First-principles data

Within r2SCAN+D3(BJ), ordered BiSbSe$_{1.5}$TeS$_{0.5}$ (space group Pm) (remark: doubtful: it includes the strain energy of another functional's geometry) is found to have a mixing energy relative to Bi$_2$Sb$_2$Se$_3$Te$_3$ and Bi$_2$Sb$_2$Se$_3$S$_3$ in the Pm structure of -14.28 meV per atom.